Simulation summary

| Compound | Space group | System | Functional | Remark | Result |
|---|---|---|---|---|---|
| (100)-oriented OsIrSiP7 surface | Pc | - | r²SCAN | may be polar | surface energy σ 1.47 J m-2 |
| AgBi2NbTe2O10 | P-1 | - | HSE | - | atomic volume 15.4 Å³ per atom |
| MnV2(PO4)2 | P21/c | - | r²SCAN+U | - | volumetric mass density 3.76 g/cm³; energy above the convex hull of competing phases 32 meV/atom |
| LaBi11W4Te4O42 | P1 | neutral O vacancy | r²SCAN+U | - | net moment change per monovacancy (ΔM_vac) 0.00 Bohr magnetons |
| scheelite-type erbium orthovanadate | - | - | r²SCAN+rVV10 | - | E_f -3.35 eV per atom |
| CoBe12 | I4/mmm | - | r²SCAN | - | theoretical bandgap energy 0.00 eV |
| In3Zr6N4 | P63/mmc | - | r²SCAN | - | E_f -1.30 eV per atom |
| Mg11PdW12O48 | P2 | - | r²SCANh | - | theoretical band-gap energy (incl. SOC) 2.60 eV; volumetric mass density 7.07 g/cm³; energy above the convex hull of competing phases 9 meV/atom |
| (130)-oriented Ba2SrO3 surface | Immm | - | r²SCAN | - | surface energy σ 0.45 J m-2 |
| Mg2WMo5S8 | P1 | - | r²SCAN+rVV10 | - | net spin moment 0.00 μB/atom |
| NiPt3Al6 | P3m1 | - | r²SCAN | - | incompressibility 162 GPa |
| (111)-oriented CeOs2 surface | Fd-3m | - | r²SCAN | - | E_vac − E_F 2.74 eV |